Computed values

amorphous InGaZnO₄ with an OH coverage of 6.9 nm⁻², etch step *In + *OH + HF(g) + H2O(g) → *In-F + H2O(g) + H2O(g) (HF turning OH into H2O, with H2O as the proton's relay, with its F going to In), lateral cell area of 1.16 nm² / r²SCAN+rVV10 (remark: one patch of a glass that a learned potential made; the saddle covers only a later part of the step; the surface is metastable, as it has a lower form) / ZPE correction to E_a (from the adsorbed state): 0.03 eV / zero-point energy correction to the transition-state energy, relative to the separated reactants: 0.21 eV
amorphous SiO₂ with an OH coverage of 4.1 nm⁻², etch step (*O)2SiF2 + H2O(g) → (*O)SiF2(OH) + *OH (H2O breaking the Si-O back bond; once the site has reacted with 1 HF), 1.45 nm² cell, Si site starting with 1.57 and 1.58 Å bonds to F and 1.59 and 1.61 Å bonds to O / r²SCAN+rVV10 (remark: not checked against measurements; one patch of a glass that a learned potential made; one site of one small amorphous model; the surface is metastable, as it has a lower form) / E_ads of the reactant prior to reaction (more negative = stronger binding): -0.72 eV / ΔE_rxn (separated reactants → product): -0.20 eV / minimum ΔE_rxn over the sites sampled (separated reactants → product): -0.51 eV